1. Fe (iron) (space group Im$\bar{3}$m), nitrogen interstitial at a screw dislocation with Burgers vector b = 1/2⟨111⟩, slip vector 1/2⟨111⟩, line sense along ⟨111⟩, one defect per 7.4 Å of dislocation length: RPBE (remark: functionals differ widely in iron) m$_{Hirshfeld}$(N) in the bulk 0.04 Bohr magnetons